{"compound": "monoclinic Ca2Fe9O13", "space_group": "C2/m, No. 12", "method": "DFT-HSE06", "largest magnitude of the magnetisation integrated over one Fe-centred atomic sphere [μB]": 4.00, "largest magnitude of the magnetisation integrated over one O-centred atomic sphere [μB]": 0.16}
{"compound": "monoclinic Tl2U3MoO12", "space_group": "C2/m, No. 12", "method": "DFT-HSE06", "largest magnitude of the magnetisation integrated over one Mo-centred atomic sphere [μB]": 1.01}
{"compound": "triclinic LiFeV(PO4)2F2", "space_group": "P1, No. 1", "method": "DFT-HSE06", "largest magnitude of the magnetisation integrated over one Fe-centred atomic sphere [μB]": 4.09, "largest magnitude of the magnetisation integrated over one V-centred atomic sphere [μB]": 0.78}
{"compound": "monoclinic Ni3Mn(PO4)4", "space_group": "Pm, No. 6", "method": "DFT-HSE06", "largest magnitude of the magnetisation integrated over one Mn-centred atomic sphere [μB]": 2.72, "largest magnitude of the magnetisation integrated over one Ni-centred atomic sphere [μB]": 1.66, "largest magnitude of the magnetisation integrated over one O-centred atomic sphere [μB]": 0.10}
{"compound": "orthorhombic NH4CoPO4·H2O", "space_group": "Pmn21, No. 31", "method": "DFT-HSE06", "largest magnitude of the magnetisation integrated over one Co-centred atomic sphere [μB]": 2.62}
{"compound": "cubic Ba2CoUO6", "space_group": "Fm-3m, No. 225", "method": "DFT-HSE06", "largest magnitude of the magnetisation integrated over one Co-centred atomic sphere [μB]": 2.63}
{"compound": "CaNiPd3O8", "space_group": "R-3m", "method": "DFT-HSE06", "largest magnitude of the magnetisation integrated over one Ni-centred atomic sphere [μB]": 1.73}
{"compound": "trigonal CsGaUBr6", "space_group": "P-31c, No. 163", "method": "DFT-HSE06", "largest magnitude of the magnetisation integrated over one U-centred atomic sphere [μB]": 1.95}
{"compound": "K3AgF7", "space_group": "Cm", "method": "DFT-HSE06", "largest magnitude of the magnetisation integrated over one Ag-centred atomic sphere [μB]": 0.38, "largest magnitude of the magnetisation integrated over one F-centred atomic sphere [μB]": 0.26}
{"compound": "Zn3V9O16", "space_group": "C2", "method": "DFT-HSE06", "largest magnitude of the magnetisation integrated over one V-centred atomic sphere [μB]": 1.81}
{"compound": "orthorhombic BaUPO2", "space_group": "Cmcm, No. 63", "method": "DFT-HSE06", "largest magnitude of the magnetisation integrated over one U-centred atomic sphere [μB]": 0.81}
{"compound": "orthorhombic Ca3MnO4", "space_group": "Pmmm, No. 47", "method": "DFT-HSE06", "largest magnitude of the magnetisation integrated over one Mn-centred atomic sphere [μB]": 4.34}